{"formula": "boundary diffusion of Te in fcc Rh along the Σ11 (113)[1-10] symmetric tilt boundary", "xc": "r²SCAN", "remark": "this method missed its lab check", "segregation energy from its most stable site in bulk Rh (negative if bound) [eV]": -0.47}